Compound	Symmetry	Theory	Lowest optical phonon at the zone centre (negative if imaginary) [cm⁻¹]
trigonal Pb2CdTe3	P-3m1, #164	PBE	29.38